DFT results

With GFN1-xTB (tight binding), we obtain for 2H-silicon carbide (P6₃mc) (+2.4% (101̄0) biaxial strain) an average electron effective mass of 0.57 m_0. When unstrained SiC (phase not stated) is measured, the electron mass is 0.6 m_e (mean value).